First-principles data

V_O with 2 added H near the a-La₂O₃/a-SiO₂ interface, depth in a-SiO₂ = 6.0 Å, relative to interface 1; TASK (remark: one site in one model; a metastable level in HSE06; the passivant doesn't stay bonded at the defect; the same calculation in HSE06 missed its lab check); defect level (+2/+1) above E_V of a-La₂O₃: 1.31 eV
V_O near the a-La₂O₃/a-HfO₂ interface, site in the amorphous HfO₂ film, 2.3 Å off interface 1, CN = 3 (Hf); HSE06 (remark: one site in one model; this method missed its lab check); defect level (+1/0) above E_V of a-La₂O₃: 3.57 eV; depth of the (+1/0) defect level below the conduction band edge of amorphous La₂O₃: 1.15 eV; defect level (+1/0) above E_V of a-HfO₂: 4.25 eV; depth of the (+1/0) defect level below the conduction band edge of amorphous HfO₂: 1.30 eV